Simulation summary

crystal	space group	system	method	result
LaVNiP2	I-4m2	neutral Ni-on-V antisite, 25-atom cell	HSEsol	mean density of states in a window of roughly ±0.4 eV centred on EF 0.322 states/eV per atom; spin polarization near EF 31.16 %; net μ_spin per cell 5.683 Bohr magnetons; largest local magnetic moment (spin contribution) 1.510 Bohr magnetons
CaNiGa4	Pmma	-	PBEsol	elastic-constant Debye temperature TD 328.9 K